| crystal | space group | method | result |
|---|---|---|---|
| Sr4Sm4Ga3AlO16 | #8 | rev-vdW-DF2 | density 6.67 g/cm³; energy above competing phases 23 meV/atom |
| CsLa18O27 | #12 | DFT-r2SCAN | density 5.51 g/cm³; energy above competing phases 81 meV/atom; cohesive energy 6.74 eV/atom; states at Fermi level 0.04 per eV per atom |